[HSE12] Pt4Pd3Au5 in Cm (remark: doubtful): energy of mixing from PtPd2 and PtAu2 in the P-3m1 structure = -45.10 meV/atom